compound & system & method & remark & charge state stable throughout the bandgap of 4H-SiC [e] \\
\hline
Si dangling bond with C, C, N back bonds plus an extra Cl, near the interface of nitrided SiO$_2$ and 4H-SiC(11-20) & 0.7 Å deep in the 4H-SiC, measured from interface 2 & HISS & one site in one model; shallow levels aren't counted; a lower structure may be missing & 0.00 \\